Calculated properties

Formula  Case  Method  Remark  Effective coordination number of Si  Mean Si bond length [Å]  Effective coordination number of Hf  Mean Hf bond length [Å]  Effective coordination number of Zr  Mean Zr bond length [Å]
tetragonal Hf0.75Zr0.25O2:Si (P42/nmc, Si at 3.12% of cations)  no applied stress, one SQS realization with cell contents Hf23Zr8SiO64  r2SCAN+rVV10  the tetragonal cell is distorted, and is tetragonal only on average  4.0  1.665  6.5  2.125  6.6  2.150